Computed values

Task: estimate the DFT (r2SCAN) result for AgCu3F9 (P21/m).
Answer: μ_0M 0.12 T and spin polarization at the Fermi level -60 %